Computed values

4H-SiC, Be_Si–F_i complex, 4H polytype, charge -1, C1 symmetry, local vibrational mode: the 3rd highest of 5, in a phonon gap | r2SCAN meta-GGA (remark: its lab check passed, but had no case like this) | harmonic wavenumber shift on replacing ¹²C with ¹³C at a neighboring site 1.80 Å from the defect Be atom: -5.7 cm-1